Relaxed structures from a DFT study of Al(iPr-amd)(C2H5) adsorbed on Al-terminated Ni2Al3(10-11)

They can include metastable forms and reference structures, such as a clean host or a free molecule. Learned potentials proposed many of the starting structures, and made any amorphous part.

A slab (Al97C10H22N2Ni48), relaxed in rev-vdW-DF2 with the first 80 atoms held:
179
Lattice="14.4624 0 0 -5.5086 13.3723 0 0 0 27.5" pbc="T T F"
Al 3.022 0.398 6
Al 11.372 2.069 6
Al 5.26 3.741 6
Al -0.852 5.412 6
Al 7.498 7.084 6
Al 1.386 8.755 6
Al 9.737 10.427 6
Al 3.625 12.099 6
Al 5.679 1.039 6.107
Al 8.526 1.554 6.054
Al -0.432 2.711 6.107
Al 2.414 3.226 6.054
Al 7.918 4.382 6.107
Al 10.764 4.897 6.054
Al 1.806 6.054 6.107
Al 4.652 6.569 6.054
Al 10.156 7.725 6.107
Al -1.46 8.24 6.054
Al 4.044 9.397 6.107
Al 6.891 9.912 6.054
Al -2.068 11.068 6.107
Al 0.779 11.583 6.054
Al 6.283 12.74 6.107
Al -5.333 13.255 6.054
Ni 1.365 1.507 7.418
Ni 9.716 3.178 7.418
Ni 3.604 4.85 7.418
Ni -2.508 6.521 7.418
Ni 5.842 8.193 7.418
Ni -0.27 9.864 7.418
Ni 8.081 11.536 7.418
Ni 1.969 13.207 7.418
Ni 10.133 0.478 7.528
Ni 4.022 2.149 7.528
Ni 12.372 3.821 7.528
Ni 6.26 5.492 7.528
Ni 0.148 7.164 7.528
Ni 8.498 8.835 7.528
Ni 2.386 10.507 7.528
Ni -3.725 12.178 7.528
Al 5.819 0.945 8.839
Al -0.292 2.617 8.839
Al 8.058 4.288 8.839
Al 1.946 5.96 8.839
Al 10.296 7.631 8.839
Al 4.184 9.303 8.839
Al -1.928 10.974 8.839
Al 6.423 12.646 8.839
Al 2.973 0.43 8.892
Al 8.477 1.587 8.946
Al 11.324 2.102 8.892
Al 2.365 3.258 8.946
Al 5.212 3.773 8.892
Al 10.716 4.929 8.946
Al -0.9 5.445 8.892
Al 4.604 6.601 8.946
Al 7.45 7.116 8.892
Al -1.508 8.273 8.946
Al 1.338 8.788 8.892
Al 6.843 9.944 8.946
Al 9.689 10.459 8.892
Al 0.73 11.616 8.946
Al 3.577 12.131 8.892
Al -5.381 13.287 8.946
Ni 10.275 0.383 10.257
Ni 4.163 2.054 10.257
Ni 12.514 3.726 10.257
Ni 6.402 5.397 10.257
Ni 0.29 7.069 10.257
Ni 8.64 8.74 10.257
Ni 2.529 10.412 10.257
Ni -3.583 12.083 10.257
Ni 12.932 1.025 10.366
Ni 6.82 2.696 10.366
Ni 0.708 4.368 10.366
Ni 9.058 6.04 10.366
Ni 2.946 7.711 10.366
Ni -3.166 9.383 10.366
Ni 5.185 11.054 10.366
Ni -0.927 12.726 10.366
Al 8.614 1.509 11.634
Al 2.494 3.203 11.641
Al 10.839 4.833 11.634
Al -1.382 8.192 11.647
Al 6.942 9.846 11.641
Al 0.853 11.529 11.647
Al 5.805 0.959 11.7
Al -0.303 2.646 11.726
Al 8.017 4.316 11.745
Al 4.752 6.502 11.692
Al 10.278 7.639 11.7
Al 1.289 8.82 11.749
Al -1.977 11.008 11.721
Al 6.392 12.645 11.726
Al -5.25 13.199 11.662
Al 2.934 0.474 11.775
Al 11.3 2.118 11.789
Al 5.171 3.79 11.752
Al -0.954 5.464 11.763
Al 1.89 5.999 11.78
Al 7.419 7.147 11.752
Al 4.127 9.339 11.78
Al 9.633 10.479 11.775
Al 3.538 12.173 11.763
Ni 13.094 0.916 13.192
Ni 7.027 2.561 13.197
Ni 9.262 5.9 13.197
Ni 3.121 7.593 13.159
Ni -3.019 9.278 13.182
Ni -0.379 9.937 13.198
Ni -0.775 12.63 13.182
Ni 1.277 1.575 13.296
Ni 9.664 3.213 13.28
Ni 0.944 4.277 13.301
Ni 3.561 4.92 13.262
Ni -2.594 6.601 13.271
Ni 5.761 8.206 13.262
Ni 5.359 10.87 13.301
Ni 7.984 11.591 13.296
Ni 1.862 13.256 13.271
Al 5.546 1.144 14.436
Al 8.845 1.295 14.397
Al 2.819 2.998 14.36
Al 5.378 3.841 14.422
Al 11.125 4.7 14.397
Al -0.727 5.554 14.435
Al 7.45 6.936 14.422
Al 10.008 7.809 14.435
Al 1.358 8.774 14.392
Al 7.255 9.623 14.361
Al 3.541 11.928 14.435
Al 2.989 0.323 14.489
Al 11.402 2.049 14.521
Al -0.531 2.818 14.461
Al 7.964 4.351 14.537
Al -1.254 8.151 14.468
Al 9.794 10.486 14.489
Al -2.063 11.065 14.521
Al 0.94 11.427 14.468
Al 6.146 12.79 14.461
Al -5.143 13.127 14.467
Al 1.981 6.079 14.74
Al 4.793 6.474 14.655
Al 4.088 9.224 14.741
N 2.614 6.45 16.629
C 4.102 6.935 16.551
N 3.985 8.496 16.63
H 1.964 3.598 16.712
H 6.376 10.18 16.714
Al 2.02 8.33 16.805
H 0.17 5.159 17.099
H 4.249 11.246 17.1
H 3.666 3.913 17.158
H 6.73 8.485 17.157
C 2.626 4.041 17.482
C 6.218 9.399 17.483
H 5.029 5.261 17.551
H 6.002 6.713 17.552
C 2.229 5.501 17.728
C 4.971 6.352 17.654
C 4.716 9.211 17.729
C 0.719 5.539 17.976
C 4.108 10.593 17.978
H 0.349 6.546 18.2
H 3.035 10.553 18.203
H 0.011 8.63 18.329
H 0.98 10.074 18.329
H 2.479 3.448 18.398
C 1.057 8.976 18.429
H 6.711 9.758 18.399
H 2.727 5.84 18.653
H 4.636 6.576 18.683
H 4.591 8.622 18.654
H 0.469 4.886 18.827
H 4.618 11.073 18.827
C 1.596 8.613 19.822
H 1.632 7.523 19.977
H 2.618 8.993 19.977
H 0.974 9.03 20.632

A slab (Al97C10H22N2Ni48), relaxed in rev-vdW-DF2 with the first 80 atoms held:
179
Lattice="14.4624 0 0 -5.5086 13.3723 0 0 0 27.5" pbc="T T F"
Al 3.022 0.398 6
Al 11.372 2.069 6
Al 5.26 3.741 6
Al -0.852 5.412 6
Al 7.498 7.084 6
Al 1.386 8.755 6
Al 9.737 10.427 6
Al 3.625 12.099 6
Al 5.679 1.039 6.108
Al 8.526 1.554 6.054
Al -0.432 2.711 6.108
Al 2.414 3.226 6.054
Al 7.918 4.382 6.108
Al 10.764 4.897 6.054
Al 1.806 6.054 6.108
Al 4.652 6.569 6.054
Al 10.156 7.725 6.108
Al -1.46 8.24 6.054
Al 4.044 9.397 6.108
Al 6.891 9.912 6.054
Al -2.068 11.068 6.108
Al 0.779 11.583 6.054
Al 6.283 12.74 6.108
Al -5.333 13.255 6.054
Ni 1.365 1.507 7.418
Ni 9.716 3.178 7.418
Ni 3.604 4.85 7.418
Ni -2.508 6.521 7.418
Ni 5.842 8.193 7.418
Ni -0.27 9.864 7.418
Ni 8.081 11.536 7.418
Ni 1.969 13.207 7.418
Ni 10.133 0.478 7.528
Ni 4.022 2.149 7.528
Ni 12.372 3.821 7.528
Ni 6.26 5.492 7.528
Ni 0.148 7.164 7.528
Ni 8.498 8.835 7.528
Ni 2.386 10.507 7.528
Ni -3.725 12.178 7.528
Al 5.819 0.945 8.839
Al -0.292 2.617 8.839
Al 8.058 4.288 8.839
Al 1.946 5.96 8.839
Al 10.296 7.631 8.839
Al 4.184 9.303 8.839
Al -1.928 10.974 8.839
Al 6.423 12.646 8.839
Al 2.973 0.43 8.892
Al 8.477 1.587 8.946
Al 11.324 2.102 8.892
Al 2.365 3.258 8.946
Al 5.212 3.773 8.892
Al 10.716 4.929 8.946
Al -0.9 5.445 8.892
Al 4.604 6.601 8.946
Al 7.45 7.116 8.892
Al -1.508 8.273 8.946
Al 1.338 8.788 8.892
Al 6.843 9.944 8.946
Al 9.689 10.459 8.892
Al 0.73 11.616 8.946
Al 3.577 12.131 8.892
Al -5.381 13.287 8.946
Ni 10.275 0.383 10.257
Ni 4.163 2.054 10.257
Ni 12.514 3.726 10.257
Ni 6.402 5.397 10.257
Ni 0.29 7.069 10.257
Ni 8.64 8.74 10.257
Ni 2.529 10.412 10.257
Ni -3.583 12.083 10.257
Ni 12.932 1.025 10.366
Ni 6.82 2.696 10.366
Ni 0.708 4.368 10.366
Ni 9.058 6.04 10.366
Ni 2.946 7.711 10.366
Ni -3.166 9.383 10.366
Ni 5.185 11.054 10.366
Ni -0.927 12.726 10.366
Al 8.603 1.507 11.644
Al -1.372 8.196 11.632
Al 6.969 9.884 11.642
Al 0.855 11.52 11.637
Al 5.804 0.955 11.702
Al 11.273 2.134 11.747
Al 2.469 3.158 11.651
Al 8.013 4.316 11.715
Al 10.842 4.843 11.65
Al 1.924 5.953 11.715
Al 4.735 6.514 11.661
Al 10.282 7.648 11.7
Al 4.17 9.333 11.729
Al 9.645 10.476 11.746
Al -1.969 11.001 11.744
Al -5.237 13.188 11.685
Al 2.945 0.461 11.758
Al -0.354 2.657 11.784
Al 5.158 3.792 11.778
Al -0.936 5.488 11.764
Al 7.41 7.159 11.774
Al 1.313 8.803 11.79
Al 3.524 12.15 11.767
Al 6.365 12.685 11.777
Ni 13.106 0.908 13.151
Ni 6.979 2.587 13.2
Ni 9.613 3.257 13.205
Ni 9.205 5.951 13.17
Ni 3.109 7.6 13.194
Ni -2.956 9.243 13.198
Ni -0.729 12.592 13.196
Ni 1.286 1.521 13.263
Ni 0.877 4.184 13.298
Ni 3.503 4.904 13.3
Ni -2.612 6.57 13.268
Ni 5.754 8.259 13.293
Ni -0.325 9.902 13.283
Ni 5.415 10.96 13.295
Ni 8.026 11.597 13.252
Ni 1.887 13.287 13.273
Al 2.972 0.26 14.438
Al 5.542 1.115 14.44
Al 11.384 2.124 14.383
Al 2.762 2.948 14.389
Al -0.958 5.211 14.436
Al 1.64 6.122 14.433
Al 10.034 7.821 14.441
Al -1.121 7.966 14.389
Al 7.278 9.693 14.371
Al 9.844 10.512 14.411
Al 1.116 11.401 14.406
Al 3.734 12.209 14.446
Al 8.781 1.441 14.451
Al 5.309 3.788 14.492
Al 7.91 4.396 14.504
Al 10.894 4.771 14.482
Al 4.854 6.433 14.461
Al 7.473 7.024 14.491
Al 1.425 8.754 14.521
Al 3.962 9.488 14.472
Al -2.034 11.044 14.532
Al -5.207 13.148 14.61
Al 6.439 12.77 14.738
Al -0.353 2.515 14.775
C 14.08 0.193 16.518
H 1.144 4.072 16.639
N 7.079 13.138 16.627
N -0.431 1.744 16.669
Al 12.065 1.679 16.793
H 6.294 10.355 16.761
H 9.404 3.342 17.187
H 8.008 10.564 17.229
H 9.584 11.797 17.226
H 4.578 12.078 17.184
H -3.932 13.255 17.369
H -0.379 4.361 17.518
C 6.974 10.759 17.535
C -4.951 12.861 17.493
C 0.592 3.84 17.563
H 1.408 1.879 17.695
C 0.406 2.338 17.761
C 6.674 12.244 17.761
H 9.053 1.776 17.93
C 9.588 2.728 18.086
C 5.179 12.395 18.053
H 10.412 0.054 18.304
C 11.092 2.523 18.317
H 1.162 4.258 18.406
H 11.57 3.513 18.451
H 6.779 10.187 18.456
H -5.207 12.922 18.562
H 7.222 12.574 18.662
H 9.098 3.239 18.932
H 4.898 11.753 18.901
C -0.153 2.11 19.176
H 13.867 1.116 19.312
H 11.267 1.982 19.264
H -0.925 2.854 19.412
H 0.656 2.219 19.916

A slab (Al97C10H22N2Ni48), relaxed in rev-vdW-DF2 with the first 80 atoms held:
179
Lattice="14.4624 0 0 -5.5086 13.3723 0 0 0 27.5" pbc="T T F"
Al 3.022 0.398 6
Al 11.372 2.069 6
Al 5.26 3.741 6
Al -0.852 5.412 6
Al 7.498 7.084 6
Al 1.386 8.755 6
Al 9.737 10.427 6
Al 3.625 12.099 6
Al 5.679 1.039 6.108
Al 8.526 1.554 6.054
Al -0.432 2.711 6.108
Al 2.414 3.226 6.054
Al 7.918 4.382 6.108
Al 10.764 4.897 6.054
Al 1.806 6.054 6.108
Al 4.652 6.569 6.054
Al 10.156 7.725 6.108
Al -1.46 8.24 6.054
Al 4.044 9.397 6.108
Al 6.891 9.912 6.054
Al -2.068 11.068 6.108
Al 0.779 11.583 6.054
Al 6.283 12.74 6.108
Al -5.333 13.255 6.054
Ni 1.365 1.507 7.418
Ni 9.716 3.178 7.418
Ni 3.604 4.85 7.418
Ni -2.508 6.521 7.418
Ni 5.842 8.193 7.418
Ni -0.27 9.864 7.418
Ni 8.081 11.536 7.418
Ni 1.969 13.207 7.418
Ni 10.133 0.478 7.528
Ni 4.022 2.149 7.528
Ni 12.372 3.821 7.528
Ni 6.26 5.492 7.528
Ni 0.148 7.164 7.528
Ni 8.498 8.835 7.528
Ni 2.386 10.507 7.528
Ni -3.725 12.178 7.528
Al 5.819 0.945 8.839
Al -0.292 2.617 8.839
Al 8.058 4.288 8.839
Al 1.946 5.96 8.839
Al 10.296 7.631 8.839
Al 4.184 9.303 8.839
Al -1.928 10.974 8.839
Al 6.423 12.646 8.839
Al 2.973 0.43 8.892
Al 8.477 1.587 8.946
Al 11.324 2.102 8.892
Al 2.365 3.258 8.946
Al 5.212 3.773 8.892
Al 10.716 4.929 8.946
Al -0.9 5.445 8.892
Al 4.604 6.601 8.946
Al 7.45 7.116 8.892
Al -1.508 8.273 8.946
Al 1.338 8.788 8.892
Al 6.843 9.944 8.946
Al 9.689 10.459 8.892
Al 0.73 11.616 8.946
Al 3.577 12.131 8.892
Al -5.381 13.287 8.946
Ni 10.275 0.383 10.257
Ni 4.163 2.054 10.257
Ni 12.514 3.726 10.257
Ni 6.402 5.397 10.257
Ni 0.29 7.069 10.257
Ni 8.64 8.74 10.257
Ni 2.529 10.412 10.257
Ni -3.583 12.083 10.257
Ni 12.932 1.025 10.366
Ni 6.82 2.696 10.366
Ni 0.708 4.368 10.366
Ni 9.058 6.04 10.366
Ni 2.946 7.711 10.366
Ni -3.166 9.383 10.366
Ni 5.185 11.054 10.366
Ni -0.927 12.726 10.366
Al 2.491 3.175 11.649
Al 10.816 4.833 11.639
Al 4.729 6.521 11.643
Al 6.976 9.861 11.636
Al 0.859 11.56 11.646
Al -5.259 13.191 11.634
Al 8.627 1.486 11.688
Al -0.312 2.624 11.699
Al 5.159 3.812 11.73
Al 1.896 5.995 11.722
Al 10.267 7.631 11.726
Al -1.376 8.186 11.663
Al 4.171 9.315 11.704
Al -1.937 11.004 11.728
Al 6.382 12.673 11.745
Al 2.919 0.449 11.765
Al 5.76 0.984 11.782
Al 11.293 2.133 11.754
Al 8 4.325 11.777
Al -0.957 5.465 11.774
Al 7.42 7.152 11.787
Al 1.301 8.832 11.778
Al 9.663 10.476 11.787
Al 3.536 12.146 11.754
Ni 6.995 2.575 13.146
Ni 13.134 0.886 13.199
Ni 0.85 4.266 13.175
Ni 3.492 4.921 13.194
Ni 3.105 7.61 13.191
Ni -3.002 9.276 13.194
Ni 5.39 10.919 13.197
Ni 1.278 1.588 13.272
Ni 9.634 3.198 13.257
Ni 9.232 5.859 13.294
Ni -2.605 6.577 13.295
Ni 5.74 8.237 13.28
Ni -0.356 9.934 13.299
Ni 8.028 11.571 13.28
Ni -0.689 12.637 13.311
Ni 1.925 13.277 13.266
Al 5.215 3.721 14.348
Al 3.152 0.553 14.438
Al 11.319 1.921 14.426
Al -0.585 2.798 14.434
Al 11.137 4.603 14.354
Al 3.915 9.5 14.439
Al 7.206 9.659 14.401
Al 1.184 11.357 14.372
Al 3.743 12.204 14.425
Al -4.969 13.057 14.396
Al 2.597 3.148 14.478
Al -0.793 5.476 14.488
Al 1.812 6.047 14.525
Al 4.841 6.386 14.452
Al 7.438 6.928 14.483
Al 10.027 7.774 14.463
Al -1.269 8.113 14.468
Al 1.357 8.678 14.491
Al 9.766 10.408 14.517
Al -2.168 11.181 14.463
Al 6.329 12.709 14.539
Al 8.66 1.475 14.639
Al 7.942 4.219 14.726
Al 5.866 1.053 14.758
C 7.987 1.95 16.542
H 10.131 5.2 16.517
N 6.503 1.455 16.642
N 7.85 3.493 16.614
Al 5.893 3.333 16.753
H 0.386 12.003 16.818
H 4.06 0.215 17.154
H 9.101 0.281 17.348
H 2.067 12.339 17.318
H 9.903 1.829 17.509
H 10.593 3.748 17.463
C 9.972 4.654 17.465
H 7.962 5.325 17.523
H 4.805 6.16 17.455
C 8.92 1.341 17.578
C 1.016 12.469 17.6
C 8.485 4.358 17.672
C 6.119 0.562 17.784
C 4.608 0.617 18.023
H 3.803 3.888 18.049
H 4.245 1.635 18.215
C 4.862 4.121 18.27
H 10.337 5.316 18.267
C 5.013 5.645 18.41
H 0.837 11.905 18.529
H 8.581 1.406 18.622
H 6.612 0.948 18.694
H 6.031 5.936 18.71
H -1.162 13.368 18.893
C 8.24 3.941 19.132
H 5.076 3.63 19.236
H 4.32 6.065 19.157
H 7.257 3.474 19.275
H 9.011 3.25 19.496
H 8.276 4.837 19.771
